Computed values

| compound | symmetry | functional | bare conduction-electron plasma energy E_p [eV] | minimum unscreened plasma energy over polarizations [eV] | ħω of the lowest plasmon [eV] | solar absorptance at zero transmittance [%] | daylight transmission at 10 nm thickness [%] | bandwidth of hyperbolic dispersion [eV] |
|---|---|---|---|---|---|---|---|---|
| Ba2RhPdGa6 intermetallic | R-3m | r²SCAN | 2.49 | 2.28 | 11.69 | 42 | 21 | 0.00 |